First-principles data

When Sc₆Se₈Zr in Fm3̄m is calculated with r2SCAN, the average Bader charge of Sc is 1.63 e, the average Bader charge of Zr is 1.69 e and the average Bader charge of Se is -1.44 e. When CeIn₇Pt₂ in I4/mmm is calculated with r2SCAN, the Ce-site μ_spin magnitude (incl. SOC) is 0.93 μB. We ran r2SCAN+rVV10 on C19H12F5NO2S in P-1 and found that its formation energy per atom is -0.33 eV atom⁻¹. When CuPd₂Zn₆ in P6/mmm is calculated with r2SCAN, the average Bader charge of Pd is -0.50 e, the average Bader charge of Cu is -0.11 e and the average Bader charge of Zn is 0.18 e. We ran r2SCAN on Li₃Zn₂ in R3̄m and found that its imaginary part of the dielectric constant due to interband transitions at 3 eV is 2.0 and its imaginary part of the dielectric constant due to interband transitions at 5 eV is 3.5. When CaGa₄Ni₂Ru in R3̄m is calculated with r2SCAN, the imaginary part of the dielectric constant due to interband transitions at 3 eV is 8.0 and the imaginary part of the dielectric constant due to interband transitions at 5 eV is 9.1. We ran r2SCAN on CCaCuMn in P4/nmm and found that its L* is 75, its a* is 2, its b* is 12 and its chroma C* is 12. We ran r2SCAN on NbNi₅Sn₅Zr₄ in R3m and found that its spectral position of the reflectivity minimum is 480 nm and its reflectance R(λ_dip) is 48 %.